Calculated properties

crystal	symmetry	case	method	remark	isotropic hyperfine coupling constant of ¹⁷⁷Hf [MHz]	axial part (A∥ − A_iso)/2 of the ¹⁷⁷Hf hyperfine tensor [MHz]
monoclinic hafnium oxide	P21/c	complex formed by an O vacancy defect and a Sr atom occupying a Hf lattice site, charge -1, spin 1/2, on the O site with 3 Hf at a mean 2.08 Å, about C1 symmetry, nucleus: Hf with 6 O at 2.05 to 2.18 Å, with the most spin	r²SCAN on HSE06 geometries	hardly checked against measurements for such a metal; the orbital term is left out, and may be large; the isotropic part lacks core polarization	228	13.6
HfZrO4 (HZO)	Pc	complex formed by a Ta atom occupying a Hf lattice site and an Al atom occupying a Zr lattice site, polar orthorhombic phase, Hf and Zr in alternate (001) planes, charge +1, spin 1/2, about C1 symmetry, nucleus: Hf with 7 O at 2.01 to 2.32 Å, 2.32 Å from the atom with the most spin	PBEsol on HSE06 geometries	hardly checked against measurements for such a metal; a lower, rearranged state exists; the isotropic part lacks core polarization	-8.94	-0.16